* MgSnO3 (space group R32): PBEsol ΔEf -2.19 eV/atom
* AsInS2 (space group R3m): LDA (remark: doubtful: it relaxed to a cell whose proportions differ from the given one's by over 8%) ΔEf -0.26 eV/atom
* Pd5Cu (space group P4/mmm): MACE-MPA-0 (machine-learned potential) ΔEf -0.05 eV/atom
* Cu2N2C2SO (space group Pm): SevenNet-l3i5+D3(BJ) (machine-learned potential) (remark: doubtful: it relaxed to a cell whose proportions differ from the given one's by over 8%) ΔEf -0.01 eV/atom